Q: What does r2SCAN energies of spin-polarised determinants give for NV⁻ in 3C-SiC with cap Sn+Ge+Ge at (+0.8, −0.4, +0.2)% strain?
A: The ΔEST (singlet minus triplet) is 0.14 eV.

Q: What does r2SCAN with broken-symmetry determinants give for the −1 charge state of NV in diamond at a lattice strain of (−0.3, −0.3, +1)%?
A: The ΔEST (singlet minus triplet) is 0.30 eV.

Task: estimate the r2SCAN with broken-symmetry determinants result for OV⁰ in 3C-SiC with cap Ge+Ge and back C at (−2, −2, −2)% strain.
Answer: ΔEST (singlet minus triplet) 0.11 eV